Task: estimate the DFT-r2SCAN result for orthorhombic Nb3 Ru1 Ta2 (010) (space group Cmmm) (13.6 Å film).
Answer: density of states within about 0.2 eV of the Fermi level 0.816 states/eV per atom